Calculations on α-PdBi$_2$ (space group C2/m) with r²SCAN+rVV10 yield a surface energy of the lowest termination of the easiest face of 0.49 J/m² and a work function of the lowest termination of the easiest face of 4.18 eV.
With r2SCAN meta-GGA, we obtain for LaGe (space group Pnma) a surface energy of the lowest termination of the easiest face of 0.78 J/m² and a work function of the lowest termination of the easiest face of 2.65 eV.
Calculations on GdYPt (space group Pnma) with r²SCAN+rVV10 yield a surface energy of the lowest termination of the easiest face of 1.15 J/m² and a work function of the lowest termination of the easiest face of 3.02 eV.
Calculations on Sb$_4$AsTe$_7$ (space group P$\bar{3}$m1) with r²SCAN+rVV10 yield a surface energy of the lowest termination of the easiest face of 0.08 J/m².
With r²SCAN+rVV10, we obtain for LaMn$_2$GeN (space group Cmcm) a surface energy of the lowest termination of the easiest face of 1.35 J/m².
With r2SCAN meta-GGA, we obtain for Zr2TaC2 (space group C2/c) a surface energy of the lowest termination of the easiest face of 1.99 J/m² and a work function of the lowest termination of the easiest face of 3.51 eV.
With r2SCAN meta-GGA, we obtain for Y$_2$Fe$_3$Al (space group R$\bar{3}$m) a surface energy of the lowest termination of the easiest face of 1.23 J/m² and a work function of the lowest termination of the easiest face of 3.06 eV.
With r2SCAN meta-GGA, we obtain for Sc$_4$PS$_3$ (space group Pm$\bar{3}$m) a surface energy of the lowest termination of the easiest face of 0.62 J/m² and a work function of the lowest termination of the easiest face of 2.66 eV.
With r2SCAN meta-GGA, we obtain for Mn$_{13}$Fe$_3$ (space group Amm2) a surface energy of the lowest termination of the easiest face of 1.60 J/m² and a work function of the lowest termination of the easiest face of 3.76 eV.
Calculations on ordered Mg$_{0.5}$Zn$_{0.5}$SiAs$_2$ (space group I$\bar{4}$) with r2SCAN meta-GGA yield a surface energy of the lowest termination of the easiest face of 0.72 J/m².
Calculations on Ta4GaSi (space group P4/mcc) with r2SCAN meta-GGA yield a surface energy of the lowest termination of the easiest face of 2.42 J/m².
With r²SCAN+rVV10, we obtain for chalcopyrite ZnSnAs$_2$ a surface energy of the lowest termination of the easiest face of 0.80 J/m².
Calculations on SrBiVO5 (space group P-1) with r²SCAN+rVV10 yield a surface energy of the lowest termination of the easiest face of 0.62 J/m².
Calculations on Zr$_6$CoAl$_2$ (space group P$\bar{6}$2m) with r2SCAN meta-GGA yield a surface energy of the lowest termination of the easiest face of 1.76 J/m².
With r2SCAN meta-GGA, we obtain for Hf2TaAlC2 (space group P63/mmc) a surface energy of the lowest termination of the easiest face of 1.95 J/m² and a work function of the lowest termination of the easiest face of 3.89 eV.
Calculations on Y4C5 (space group Pbam) with r2SCAN meta-GGA yield a surface energy of the lowest termination of the easiest face of 0.88 J/m² and a work function of the lowest termination of the easiest face of 3.23 eV.